Calculated properties

Q: What does PET-OMat-S (machine-learned potential) give for ZnPd4La [Cmmm, no. 65] (remark: without LO-TO splitting)?
A: The ω_max(Γ) is 243 cm^-1.

Task: estimate the DFT (r2SCAN) result for CuTi2Ge [P4/mmm, no. 123].
Answer: atomic volume 14.7 Å³/atom

Task: estimate the PET-OMat-S (machine-learned potential) result for TaFePbSrO6 [F-43m, no. 216] (remark: not the ground state).
Answer: lowest optical phonon frequency at Γ (imaginary shown as negative) -70.72 cm^-1

Q: What does DFT (PBEsol) give for CaSrNBr [P6_3mc, no. 186]?
A: The bulk modulus K is 55 GPa.